First-principles data

Within r2SCAN on HSE06 geometries, W_Ga in monoclinic Ga2O3 (charge +1, spin 1, on the Ga site with 6 O at a mean 2.00 Å, about C1 symmetry) is found to have a total spin population on the Ga atoms of 0.08 electrons, a total spin population on the O atoms of 0.42 electrons and a total spin population on the W atoms of 1.49 electrons.

Pt_i in wurtzite GaN (charge +1, spin 1/2, about C1 symmetry) was studied in r2SCAN on HSE06 geometries, where its total spin population on the Ga atoms equals 0.01 electrons, its total spin population on the N atoms equals 0.68 electrons and its total spin population on the Pt atoms equals 0.31 electrons.